Zn7Se2Te5 in R3m, -2.4% biaxial strain in the (0001) plane
functional: DFT-PBE
calculated E<sub>g</sub> (direct): 0.498 eV

Bi<sub>2</sub>Se<sub>2</sub>Te, two-dimensional structure
functional: PBE+D3(BJ)
calculated E<sub>g</sub> (direct): 1.291 eV